Calculated properties

reaction MoCp(CO)2(NO)* → Mo(CO)2(NO)* + (Cp)* on Mo(321) precovered with 1.8 (Cp) per nm², 1.67 nm² cell
functional: optB88-vdW//rev-vdW-DF2
remark: the same calculation in rev-vdW-DF2 missed its lab check on clean surfaces' barriers; an adsorbed state may be short-lived; the barrier may be far too high, as the path may not begin at the reactant's lowest pose
barrier height from the adsorbed reactant to the transition state: 1.70 eV

CH3CHCH(ads) → CH2CHCH(ads) + H(ads) on Si-terminated IrSi(011) (axes b < a < c)
functional: rev-vdW-DF2
remark: this method missed its lab check
barrier height from the adsorbed reactant to the transition state: 0.98 eV

the reaction BBB* → B2* + B* on Si-terminated tetragonal MoSi2(112)
functional: rev-vdW-DF2
remark: this method missed its lab check; the saddle has no imaginary mode on a rigid slab; the surface itself rearranges; the barrier may be too low, as DFT didn't follow the whole path
barrier height from the adsorbed reactant to the transition state: 1.11 eV

fragmentation of adsorbed SiBrN(CH3)2 into N(CH3)2 and SiBr adspecies on Si-terminated TaSi2(10-12)
functional: r2SCAN+rVV10//rev-vdW-DF2
remark: the same calculation in rev-vdW-DF2 missed its lab check
barrier height from the adsorbed reactant to the transition state: 0.47 eV